First-principles data

Crystal; Symmetry; Theory; Remark; Result
SiAs₄Se₈; F4̄3m; ensemble Monte Carlo (on r2SCAN's valleys corrected by HSE06); with imaginary phonons left out; "(v_peak − vd(2E_peak))/v_peak for electrons 16 %; peak electron drift velocity 0.86 10⁷ cm/s; field strength at which the electron drift velocity rises to 90% of its maximum 31 kV/cm; electron mobility parallel to the electric field (Monte Carlo) 370 cm2/V·s; average carrier energy for electrons under a 100 kV/cm applied field 0.311 eV; average electron velocity over the first 50 nm at 100 kV/cm 1.21 10⁷ cm/s"
Sr3GaN3; P63/m; ensemble Monte Carlo (on r2SCAN's valleys corrected by HSE06); -; "(v_peak − vd(2E_peak))/v_peak for electrons 38 %; peak electron drift velocity 2.23 10⁷ cm/s; field strength at which the electron drift velocity rises to 90% of its maximum 110 kV/cm; electron mobility parallel to the electric field (Monte Carlo) 400 cm2/V·s; threshold field Eth for peak electron velocity 150 kV/cm; average carrier energy for electrons under a 300 kV/cm applied field 0.858 eV"
Cd₂ZnTe₃; Cc; ensemble Monte Carlo (on r2SCAN's valleys corrected by HSE06); -; "(v_peak − vd(2E_peak))/v_peak for electrons 33 %; peak electron drift velocity 1.45 10⁷ cm/s; average electron velocity over the first 50 nm at 100 kV/cm 4.13 10⁷ cm/s; electron drift velocity at 100 kV/cm 0.47 10⁷ cm/s"
BiSiTe₃; P3̄1m; ensemble Monte Carlo (on r2SCAN's valleys corrected by HSE06); -; "(v_peak − vd(2E_peak))/v_peak for electrons 21 %; peak electron drift velocity 0.978 10⁷ cm/s; field strength at which the electron drift velocity rises to 90% of its maximum 9.6 kV/cm; electron mobility parallel to the electric field (Monte Carlo) 1200 cm2/V·s; threshold field Eth for peak electron velocity 15 kV/cm"
Al₂GeS; I4̄2d; ensemble Monte Carlo (on r2SCAN's valleys corrected by HSE06); -; "(v_peak − vd(2E_peak))/v_peak for electrons 15 %; peak electron drift velocity 1.26 10⁷ cm/s; field strength at which the electron drift velocity rises to 90% of its maximum 55 kV/cm; electron mobility parallel to the electric field (Monte Carlo) 480 cm2/V·s; average carrier energy for electrons under a 100 kV/cm applied field 0.200 eV; average electron velocity over the first 50 nm at 100 kV/cm 1.38 10⁷ cm/s"
AlGeTe; R3̄m; ensemble Monte Carlo (on r2SCAN's valleys corrected by HSE06); -; "(v_peak − vd(2E_peak))/v_peak for electrons 13 %; peak electron drift velocity 0.95 10⁷ cm/s; field strength at which the electron drift velocity rises to 90% of its maximum 5.2 kV/cm; electron mobility parallel to the electric field (Monte Carlo) 2600 cm2/V·s; average carrier energy for electrons under a 20 kV/cm applied field 0.185 eV; average electron velocity over the first 50 nm at 20 kV/cm 1.50 10⁷ cm/s"
CuZn2AlSe4; I-42m; ensemble Monte Carlo (on r2SCAN's valleys corrected by HSE06); -; "(v_peak − vd(2E_peak))/v_peak for electrons 32 %; peak electron drift velocity 1.82 10⁷ cm/s; field strength at which the electron drift velocity rises to 90% of its maximum 22 kV/cm; electron mobility parallel to the electric field (Monte Carlo) 980 cm2/V·s; threshold field Eth for peak electron velocity 29 kV/cm; average carrier energy for electrons under a 100 kV/cm applied field 0.879 eV"
ZnCrO4; Cmcm; ensemble Monte Carlo (on r2SCAN's valleys corrected by HSE06); -; "(v_peak − vd(2E_peak))/v_peak for electrons 10 %; peak electron drift velocity 0.58 10⁷ cm/s; field strength at which the electron drift velocity rises to 90% of its maximum 960 kV/cm; electron mobility parallel to the electric field (Monte Carlo) 11 cm2/V·s; average carrier energy for electrons under a 300 kV/cm applied field 0.051 eV; average electron velocity over the first 50 nm at 300 kV/cm 0.26 10⁷ cm/s"
Zn3TeSe2; Cc; ensemble Monte Carlo (on r2SCAN's valleys corrected by HSE06); -; "(v_peak − vd(2E_peak))/v_peak for electrons 34 %; peak electron drift velocity 1.66 10⁷ cm/s; field strength at which the electron drift velocity rises to 90% of its maximum 18 kV/cm; electron mobility parallel to the electric field (Monte Carlo) 1000 cm2/V·s; threshold field Eth for peak electron velocity 23 kV/cm; average carrier energy for electrons under a 100 kV/cm applied field 1.081 eV"
Cu₂MgSiTe₄; I4̄2m; ensemble Monte Carlo (on r2SCAN's valleys corrected by HSE06); -; "(v_peak − vd(2E_peak))/v_peak for electrons 15 %; peak electron drift velocity 0.62 10⁷ cm/s; field strength at which the electron drift velocity rises to 90% of its maximum 23 kV/cm; electron mobility parallel to the electric field (Monte Carlo) 400 cm2/V·s; average carrier energy for electrons under a 100 kV/cm applied field 0.196 eV; average electron velocity over the first 50 nm at 100 kV/cm 0.64 10⁷ cm/s"
Hg₂ZnS₃; Cmc2₁; ensemble Monte Carlo (on r2SCAN's valleys corrected by HSE06); -; "(v_peak − vd(2E_peak))/v_peak for electrons 31 %; peak electron drift velocity 2.03 10⁷ cm/s; field strength at which the electron drift velocity rises to 90% of its maximum 28 kV/cm; electron mobility parallel to the electric field (Monte Carlo) 790 cm2/V·s; threshold field Eth for peak electron velocity 37 kV/cm; average carrier energy for electrons under a 100 kV/cm applied field 1.201 eV"
InSnS₃; P3̄1m; ensemble Monte Carlo (on r2SCAN's valleys corrected by HSE06); with the atoms held under strain; "(v_peak − vd(2E_peak))/v_peak for electrons 33 %; peak electron drift velocity 1.664 10⁷ cm/s; field strength at which the electron drift velocity rises to 90% of its maximum 37 kV/cm; electron mobility parallel to the electric field (Monte Carlo) 490 cm2/V·s; threshold field Eth for peak electron velocity 50 kV/cm; average carrier energy for electrons under a 100 kV/cm applied field 0.623 eV"
InSiS₃; P3̄1m; ensemble Monte Carlo (on r2SCAN's valleys corrected by HSE06); -; "(v_peak − vd(2E_peak))/v_peak for electrons 33 %; peak electron drift velocity 1.25 10⁷ cm/s; field strength at which the electron drift velocity rises to 90% of its maximum 54 kV/cm; electron mobility parallel to the electric field (Monte Carlo) 260 cm2/V·s; threshold field Eth for peak electron velocity 72 kV/cm; average carrier energy for electrons under a 100 kV/cm applied field 0.302 eV"
SbAsTe₃; C2/m; ensemble Monte Carlo (on r2SCAN's valleys corrected by HSE06); -; "(v_peak − vd(2E_peak))/v_peak for electrons 11 %; peak electron drift velocity 0.62 10⁷ cm/s; field strength at which the electron drift velocity rises to 90% of its maximum 16 kV/cm; electron mobility parallel to the electric field (Monte Carlo) 510 cm2/V·s; average carrier energy for electrons under a 100 kV/cm applied field 0.253 eV; average electron velocity over the first 50 nm at 100 kV/cm 0.73 10⁷ cm/s"
Cu₂GeTeS₂; Imm2; ensemble Monte Carlo (on r2SCAN's valleys corrected by HSE06); with couplings borrowed from higher states; "(v_peak − vd(2E_peak))/v_peak for electrons 15 %; peak electron drift velocity 1.22 10⁷ cm/s; field strength at which the electron drift velocity rises to 90% of its maximum 17 kV/cm; electron mobility parallel to the electric field (Monte Carlo) 1000 cm2/V·s; average carrier energy for electrons under a 100 kV/cm applied field 0.354 eV; average electron velocity over the first 50 nm at 100 kV/cm 1.97 10⁷ cm/s"
Zn₂SiO₄-II; -; ensemble Monte Carlo (on r2SCAN's valleys corrected by HSE06); -; "(v_peak − vd(2E_peak))/v_peak for electrons 30 %; peak electron drift velocity 2.33 10⁷ cm/s; field strength at which the electron drift velocity rises to 90% of its maximum 490 kV/cm; electron mobility parallel to the electric field (Monte Carlo) 86 cm2/V·s; threshold field Eth for peak electron velocity 630 kV/cm; average carrier energy for electrons under a 300 kV/cm applied field 0.096 eV"
cubic CdTe; -; ensemble Monte Carlo (on r2SCAN's valleys corrected by HSE06); -; "(v_peak − vd(2E_peak))/v_peak for electrons 35 %; peak electron drift velocity 1.48 10⁷ cm/s; field strength at which the electron drift velocity rises to 90% of its maximum 9.7 kV/cm; electron mobility parallel to the electric field (Monte Carlo) 1400 cm2/V·s; threshold field Eth for peak electron velocity 12 kV/cm; average carrier energy for electrons under a 20 kV/cm applied field 0.703 eV"
Zn₄BeS₅; I4̄m2; ensemble Monte Carlo (on r2SCAN's valleys corrected by HSE06); -; "(v_peak − vd(2E_peak))/v_peak for electrons 17 %; peak electron drift velocity 1.72 10⁷ cm/s; field strength at which the electron drift velocity rises to 90% of its maximum 68 kV/cm; electron mobility parallel to the electric field (Monte Carlo) 470 cm2/V·s; average carrier energy for electrons under a 100 kV/cm applied field 0.222 eV; average electron velocity over the first 50 nm at 100 kV/cm 1.752 10⁷ cm/s"
Cu2InBSe4; I-4; ensemble Monte Carlo (on r2SCAN's valleys corrected by HSE06); -; "(v_peak − vd(2E_peak))/v_peak for electrons 21 %; peak electron drift velocity 1.59 10⁷ cm/s; field strength at which the electron drift velocity rises to 90% of its maximum 12 kV/cm; electron mobility parallel to the electric field (Monte Carlo) 1400 cm2/V·s; threshold field Eth for peak electron velocity 17 kV/cm; average carrier energy for electrons under a 100 kV/cm applied field 0.613 eV"
Ga2Te5; I4/m; ensemble Monte Carlo (on r2SCAN's valleys corrected by HSE06); with couplings borrowed from higher states; "(v_peak − vd(2E_peak))/v_peak for electrons 16 %; peak electron drift velocity 0.59 10⁷ cm/s; field strength at which the electron drift velocity rises to 90% of its maximum 20 kV/cm; electron mobility parallel to the electric field (Monte Carlo) 370 cm2/V·s; average carrier energy for electrons under a 20 kV/cm applied field 0.076 eV; average electron velocity over the first 50 nm at 20 kV/cm 0.52 10⁷ cm/s"